Simulation summary

formula & space group & case & method & remark & result \\
\hline
amorphous Ga-Zn-O with Ga:Zn = 1:2 & - & Zn atom (bonded to 4 O; 3.45 Å from the defect) at interstitial H (charge +1; as a hydroxyl; nearest metals Ga at 2.5 Å, Zn at 2.6 Å, Zn at 2.7 Å, Ga at 2.8 Å and Zn at 3.0 Å) & r2SCAN meta-GGA & not checked against measurements; a learned potential made the glass; includes a lasting rearrangement of the glass; without the cell's charged background, about 0.2 eV higher per unit of positive charge; with the core hole its sign may differ & ΔE$_{B}$(Zn 1s, initial state) with respect to the pristine-film Zn average 0.00 eV; initial-state Zn 1s core-level shift (CLS) from the same atom's binding energy in the pristine structure 0.03 eV \\
CdTe & - & Ni dopant on a Cd site (Ni$_{Cd}$), M$_{tot}$ = 2 μ_B at q = 0, M$_{tot}$ = 1 μ_B at q = -1 & DD-r2SCAN & such values missed their lab check & spectral width of the emission at T = 0 K (e⁻ capture, initial q = 0) 0.10 eV; emission linewidth at 0 K for hole capture by the -1 charge state 0.11 eV \\
Al2O3 on As-terminated GaAs(001) & - & As atom (bonded to 1 As at 2.48 Å, 2 Ga at 2.49 to 2.57 Å and 1 Al at 2.72 Å; 2.5 Å from the defect's centre; 0.9 Å into the GaAs from the interface) at an As dangling bond (backed by two Ga and one Al) (charge +1; 1.0 Å into the GaAs from the interface) in a stack & HSE06 ΔSCF & atoms' shifts narrowly missed their lab check; one small model of the interface & As 3d XPS chemical shift relative to the average binding energy inside defect-free GaAs 0.60 eV \\
antipolar Hf$_{0.5}$Zr$_{0.5}$O$_{2}$, orthorhombic, SG 61 (Pbca) & - & in-plane lattice fixed to the polar phase's (011) plane at +2% biaxial strain, most stable orientation of this phase, one Hf$_{16}$Zr$_{16}$O$_{64}$ special quasirandom structure & r2SCAN meta-GGA & not checked against measurements & pseudocubic short-axis length 5.028 Å; intermediate pseudocubic lattice parameter 5.099 Å; max(a$_{pc}$, b$_{pc}$, c$_{pc}$) 5.372 Å \\
amorphous SiOCN with 11% H (modelled as Si40O40N18C10H14) & - & reaction Si-N + HBr → Si-Br + H-N of one molecule with one Si-N bond, at one 1.78 Å bond picked as typical, with the attacked Si bonded to 1 O, 2 N and 1 C, and the leaving N to 3 Si at angles of 109° and 126° to the bond & r2SCAN+rVV10 & the glass is a bond-switching model; the attacked bond doesn't fully break & change in zero-point energy from the isolated gas molecule and empty glass to the transition state -0.01 eV; change in zero-point energy on reaction (from the free molecule and the empty glass) 0.16 eV \\
AlTi$_{2}$N & P6$_{3}$/mmc & bound O–vacancy pair, with the vacancy on the Ti site,, O adjacent to 3 Al and 1 Ti & r2SCAN meta-GGA & - & minimum O-Al distance 1.84 Å; minimum O-Ti distance 2.10 Å; distance from O to the nearest occupied ideal Al lattice site 1.72 Å; distance from O to the nearest Ti vacancy 2.3 Å \\
4H-SiC & P63mc & B on Si's site next to Mg on Si's site, in its lowest form at each charge & HSE06 hybrid DFT & the spin is unsure; not checked against measurements & E(−/2−) - E$_{VBM}$ 1.13 eV; d(E$_{T}$ − E$_{V}$)/dp, -1/-2 level 3 meV/GPa; pressure coefficient of the depth of the (-1/-2) charge transition level below the conduction band edge -1 meV/GPa \\
additional iridium atom in the amorphous Y$_{2}$O$_{3}$ matrix & - & q = +1 e, Fermi level in mid-gap, arithmetic mean over the global-minimum sites of the cells & r2SCAN+rVV10 on r2SCAN geometries & not checked against measurements; a learned potential made the glass; the glass settled further in some cells & formation energy in the Ir-rich limit (bulk Ir reference) 1.52 eV; incorporation energy relative to an isolated Ir atom -6.05 eV \\
amorphous In2O3 & - & O atom (bonded to 4 In; 2.82 Å from the defect) at interstitial H (charge -1; as a hydroxyl; nearest metals In at 2.5 Å, In at 2.6 Å, In at 2.6 Å, In at 2.7 Å and In at 3.0 Å) & LAK on r2SCAN geometries & such values missed their lab check; a learned potential made the glass; it may ionize in a larger cell; metals trap two of the electrons, and in HSE06 such forms are almost never as stable as charge +1; includes a lasting rearrangement of the glass & ¹⁷O NMR quadrupolar coupling parameter C_Q 2.61 MHz \\
one additional H atom incorporated in an amorphous Ta$_{75}$Si$_{25}$ matrix & - & average over simulation cells, without tunneling correction & r2SCAN + harmonic transition-state theory & this method missed its lab check on diffusion barriers; for H in metallic glasses such barriers are mostly above the measured ones; a learned potential made the glass; may be off by several orders of magnitude & log₁₀[D(25 °C)/(m²/s)] -17.0; log₁₀[D(100 °C)/(m²/s)] -14.9; log₁₀[D(400 °C)/(m²/s)] -11.2 \\
V_Se near the a-Al$_{2}$O$_{3}$/1L-WSe$_{2}$ interface & - & 1.6 Å inside the WSe$_{2}$ monolayer, measured from interface 1 & r2SCAN+rVV10 & one site in one model; one charge is only metastable; includes a wider rearrangement of the stack; the same calculation in HSE06 missed its lab check & trap energy above the valence band of 1L WSe$_{2}$, -1/-2 transition 1.67 eV \\
diffusion of the Si vacancy along the coincidence interface of tetragonal WSi2(110) with Ti-terminated TiN(111) & - & 4:9 lattice match, 0.2° rotation, strains of 1.2% and 0.4% in TiN & RPBE & the same calculation in r2SCAN missed its lab check; an idealized interface & migration barrier in the easiest direction minus the bulk's, plus the segregation energy 0.46 eV \\